Simulation summary

r²SCAN run on Cd4Hg3S6Se [R3m, rhombohedral], under 1 GPa pressure finished: change in volume = -1.625 %
r²SCAN run on hexagonal FeInO3 [P63/mmc, hexagonal], under 6 GPa pressure (remark: not the ground state) finished: change in volume = -2.983 %
r²SCAN run on Mg5O7Zn2 [I4/mmm, tetragonal], under 10 GPa pressure finished: change in volume = -4.942 %
r²SCAN run on Li2BeSiTe4 [I-4], at 2 GPa finished: change in volume = -5.278 %
r²SCAN run on Cu2HfP2 [P-3m1, trigonal], under 2 GPa pressure finished: change in volume = -1.373 %
r²SCAN run on PdV8 [I4/mmm, tetragonal], under 4.5 GPa pressure finished: change in volume = -2.141 %
r²SCAN run on H6Mg2Sr [P4/mmm, tetragonal], under 4 GPa pressure finished: change in volume = -7.656 %
r²SCAN run on As2BGa [P-4m2, tetragonal], under 6 GPa pressure finished: change in volume = -5.290 %